At the LAK level, monoclinic AgBS₂ (C2/c, No. 15) (remark: doubtful: it includes the strain energy of another functional's geometry) shows an energy of formation of -0.41 eV/atom.

According to DFT-PBEsol, rhombohedral Sr₂AuN (R3m, No. 160) has an energy of formation of -0.64 eV/atom.